Computed values

stannite Cu2ZnGeS4 (I-42m), Sn substituting for Zn, 1 in 4 by DFT-HSE06 (remark: doubtful: it includes the strain energy of another functional's geometry) → substitution energy 2.39 eV
GaNb3C2 (P63/mmc, hexagonal), hafnium dopant on a niobium site (3-fold site), substituted fraction x = 1/24 by DFT-r2SCAN → substitution energy -0.46 eV
vanadium disilicide (I4/mmm, tetragonal), germanium dopant on a silicon site, substituted fraction x = 1/18 by DFT-PBEsol → substitution energy 0.59 eV
MgSiPAs (I212121, orthorhombic), selenium dopant on an arsenic site, substituted fraction x = 1/10 by SevenNet-0 (machine-learned potential) → substitution energy -0.85 eV
Bi4GaIn3 (P-43m, cubic), tin dopant on a gallium site, substituted fraction x = 1/4 by DFT (LDA) (remark: doubtful: it includes the strain energy of another functional's geometry) → substitution energy -0.10 eV
In2YCsBr6 (R3, rhombohedral), sulfur dopant on a bromine site (site 1 of 2), substituted fraction x = 1/18 by DFT-PBEsol → substitution energy 1.49 eV
Ag6SiSO8 (I41/amd, tetragonal), tantalum dopant on a silver site (5-fold site), substituted fraction x = 1/12 by DFT-r2SCAN → substitution energy -1.96 eV
rock-salt strontia, titanium dopant on a strontium site, substituted fraction x = 1/16 by DFT-PBEsol → substitution energy 2.52 eV
BiLa3O (R-3m, rhombohedral), sulfur dopant on an oxygen site, substituted fraction x = 1/9 by DFT-PBEsol → substitution energy 2.54 eV
AlCu4Sr2Ge3 (C222, orthorhombic), nickel dopant on a copper site (site 3 of 3), substituted fraction x = 1/12 by DFT-r2SCAN → substitution energy -0.35 eV
Ti3Nb2C2N3 (I4/mmm), O substituting for N (next to 2 Nb and 4 Ti), 1 in 15 by DFT-PBEsol → substitution energy -1.63 eV
Sr2PdCu4Sb3 (C222), Bi substituting for Sb (4-fold site), 1 in 9 by PET-OMat-S (machine-learned potential) → substitution energy 0.54 eV
Sn3Ge3Se2Te4 (P1, triclinic), antimony dopant on a germanium site (site 3 of 3), substituted fraction x = 1/6 by rVV10 (remark: doubtful) → substitution energy 0.63 eV
MoWSi4C6 (P3m1, trigonal), bismuth dopant on a silicon site (site 1 of 4), substituted fraction x = 1/16 by DFT-HSE06 (remark: doubtful: it includes the strain energy of another functional's geometry) → substitution energy 4.95 eV
6R-TaS2 (R3m), Hf substituting for Ta (site 1 of 2), 1 in 8 by rVV10 → substitution energy -1.31 eV
GaAgSc2 (Fm-3m, cubic), lead dopant on a gallium site, substituted fraction x = 1/8 by rMS-RPBEl (remark: doubtful: it includes the strain energy of another functional's geometry) → substitution energy 0.42 eV
silver antimonate (C2/m, monoclinic), bismuth dopant on an antimony site, substituted fraction x = 1/6 by DFT-HSE06 → substitution energy 2.65 eV
A15 InNb3, manganese dopant on an indium site, substituted fraction x = 1/8 by DFT-r2SCAN (remark: doubtful: a missing or small moment may come from starting with too little spin, or none) → substitution energy 0.56 eV
InHf3N (Cmcm, orthorhombic), lead dopant on an indium site, substituted fraction x = 1/6 by PET-OMAD-S (machine-learned potential) → substitution energy 0.36 eV
HfZrS2Te2, Nb substituting for Hf in a sheet, 1 in 6 by PET-OMat-S (machine-learned potential) → substitution energy 1.61 eV
platinum monoboride (R-3m, rhombohedral), chlorine dopant on a boron site, substituted fraction x = 1/14 by DFT-r2SCAN → substitution energy 3.49 eV
Zn3Ca5 (Fmmm, orthorhombic), nickel dopant on a zinc site (8-fold site), substituted fraction x = 1/12 by OFR2 (remark: doubtful: it includes the strain energy of another functional's geometry) → substitution energy 0.73 eV
Co2ZrSi2 (I4/mmm), Be substituting for Co, 1 in 10 by DFT-PBEsol → substitution energy 1.02 eV
YMg3Ca2 (P4/mmm, tetragonal), zinc dopant on a magnesium site (14-fold site), substituted fraction x = 1/12 by DFT-PBEsol → substitution energy -0.28 eV